Calculated properties

When a (11-1)-oriented surface of Mg4Al3Cr4AsS16 [P2/m] is calculated with r2SCAN (remark: may be polar), the specific surface energy is 0.84 J/m².
We ran r2SCAN on a (100)-oriented surface of orthorhombic GdVO3 and found that its specific surface energy is 1.45 J/m².